| Compound | Case | Method | Remark | Result |
|---|---|---|---|---|
| otherwise clean Si(001)-2×1 with an in-plane strain of +1.5% | reaction SiH2* → SiH* + H* (decomposition of an adsorbed fragment; the group's H moves to a surface Si atom that is two bonds from its site) bridging the two atoms of one dimer (Si and Si), periodic surface cell, 2.44 nm² | transition-state theory on RPBE//r2SCAN+rVV10 | r2SCAN+rVV10 missed its lab check on barriers; the path was followed in a higher electronic state | log k (base 10, s⁻¹), 400 °C 5.6; log k (base 10, s⁻¹), 600 °C 7.3; log k (base 10, s⁻¹), 800 °C 8.4; log k (base 10, s⁻¹), 1000 °C 9.1 |
| amorphous In-Ga oxide (In:Ga = 1:2) | O atom (bonded to 2 In and 2 Ga; 3.45 Å from the defect) at an O vacancy holding two H (charge 0; as two H on metals; the missing O was bonded to 3 Ga; nearest metals Ga at 1.9 Å, Ga at 2.3 Å, Ga at 2.7 Å, Ga at 3.0 Å and Ga at 3.3 Å) | r2SCAN | not checked against measurements; a learned potential made the glass; includes a lasting rearrangement of the glass; with the core hole its sign may differ | initial-state O 1s binding energy relative to the average for oxygen in the defect-free film -0.26 eV; initial-state O 1s core-level shift (CLS) from the same atom's binding energy in the pristine structure -0.06 eV |